First-principles data

formula & symmetry & system & method & remark & average electron effective mass [m_e] & expt. \\
\hline
tetragonal BSb & P42/mnm & +3.6% shear deformation between [110] and [001] & PBEsol & - & 0.36 & - \\
CsLiTlBi & R3m & - & MS2 & - & 0.26 & - \\
Zn2BiSbO6 & R-3 & - & PBEsol & - & 0.33 & - \\
hexagonal Bi3CuSiSe7 & P63 & - & PBEsol & - & 0.26 & - \\
triclinic Li2ZnBr2I2 & P1 & ε_[010] = +2%, uniaxial & GLLB-SC & - & 0.50 & - \\
orthorhombic KNbO3 & Amm2 & - & HSE06 & - & 0.53 & - \\
Mg4Zn3O7 & R-3m & - & LDA & - & 0.31 & - \\
tetragonal Al2SSe2 & I41md & at a pressure of 4 GPa & GLLB-SC & - & 0.39 & - \\
rhombohedral CdAl4Sb4Se & R3m & ε_[11-20] = -1.2%, uniaxial & TASK & - & 0.21 & - \\
triclinic C4H15B11Br6Pb & P-1 & - & r2SCAN+D3(BJ) & - & 1.01 & - \\
monoclinic GeH3BCl5AsSi & P21/m & at a pressure of 1 GPa & r2SCAN-L & - & 2.13 & - \\
rhombohedral Mg2Mn2S3Te & R3m & - & r2SCAN & doubtful & 3.12 & - \\
beta-cristobalite SiO2 & I-42d & -2.4% (100) biaxial strain & LDA & - & 0.60 & SiO2 (amorphous): electron mass = 0.5 m_e (film, tunnelling effective mass, thermally grown thin oxide, Fowler-Nordheim tunnelling) \\
Sr2MgBr6 & C2/m & - & rev-vdW-DF2 & - & 0.34 & - \\
triclinic C7H11NO5 & P-1 & ε_[010] = +2%, uniaxial & r2SCAN+D3(BJ) & doubtful & 6.67 & - \\
cubic KBaAs & F-43m & in the unit cell of KBaSb & HSE06 & - & 0.22 & - \\
Cd3Zn4SSe6 & Cm & +1.5% uniaxial strain along [010], other dimensions held & PBEsol & - & 0.08 & - \\
Ag6AsPO8 & R3 & -4.5% biaxial strain in the (10-10) plane, other dimensions held & r2SCAN & - & 0.51 & - \\
trigonal ordered In0.5Al0.5N & P-3m1 & - & HSE06 & - & 0.22 & - \\
triclinic C5H7N11O6 & P-1 & - & r2SCAN+D3(BJ) & - & 4.53 & - \\
ZnSe & R3m & - & HSE06 & - & 0.13 & ZnSe (cubic, F-43m): electron mass = 0.16 m_e \\
triclinic C3H3N7S3 & P-1 & at a pressure of 3 GPa & rVV10 & doubtful: the cell isn't fully relaxed & 0.85 & - \\
rhombohedral B2Al5P7 & R3m & at a pressure of 8 GPa & PBEsol & - & 0.34 & - \\
CaPb2Te3 & P-3m1 & - & PBEsol & - & 0.16 & - \\